Crystal  Case  Method  Remark  Binding energy against the free atom (positive if bound) [eV]
lone In ad-atom directly on TaC(100), with no layer in between  before reaction with the surface  DFT-PBEsol  the same calculation in r2SCAN+rVV10 missed its lab check  2.49
lone Pt adatom on Mo(110) with 0.5 ML of O preadsorbed at threefold hollows in a (2×1) pattern  surface reactions not excluded  DFT-PBEsol  the same calculation in r2SCAN+rVV10 missed its lab check; may include a change of the surface itself; it reacts with the surface, and a lower structure may well be missing; the program warned about an electronic state  5.99
single W atom adsorbed on the H-passivated Ge(100)-2×1 surface with one H per dimer atom  surface reactions not excluded  DFT-PBEsol  the same calculation in r2SCAN+rVV10 missed its lab check; an atom lies within the surface; it reacts with the surface, and a lower structure may well be missing  6.43
single Fe adatom on bare CoSi2(111), ending in a Si-Co-Si trilayer  before reaction with the surface  r2SCAN+rVV10  this method missed its lab check  5.55
a single Fe adatom on TiN(111), with a full layer of NH in the places of the next N  unreacted with the surface  r2SCAN+rVV10  this method missed its lab check; rests on an intact structure that is metastable against reacting with the surface; an idealized termination  2.87
isolated Fe atom on Ru(0001) precovered with 1 ML of fcc-site H  surface reactions not excluded  r2SCAN+rVV10  this method missed its lab check; it reacts with the surface, and a lower structure may well be missing  3.31